Calculated properties

[RPBE//r2SCAN+rVV10] β-Si3N4(0001) surface terminated with 6.0 F and 6.0 NH per nm², ligand transfer F* + Hacac → acac* + HF, which hands acac to a top Si atom (originally bonded to 3 N and 1 F), in-plane supercell area: 1.50 nm2 (remark: r2SCAN+rVV10 missed its lab check on barriers): activation energy from the adsorbed state = 2.40 eV, transition-state energy vs. reactants at infinite separation = 2.59 eV, barrier for the reverse step, starting from the adsorbed products = 1.17 eV, overall energy barrier, desorption included (largest energy rise from any state to any later state) = 2.59 eV
[G0W0@ωB97X-D3(BJ)//ωB97X-D3(BJ)] gaseous MoO2Cl(NEtMe), name: chloro(ethylmethylamido)dioxomolybdenum (remark: not checked against measurements): negative of the energy of occupied level 19 relative to vacuum, counted from the highest, degenerate levels grouped = 24.4 eV, negative of the energy of occupied level 20 relative to vacuum, counted from the highest, degenerate levels grouped = 24.8 eV, negative of the energy of occupied level 21 relative to vacuum, counted from the highest, degenerate levels grouped = 27.9 eV, negative of the energy of occupied level 22 relative to vacuum, counted from the highest, degenerate levels grouped = 28.5 eV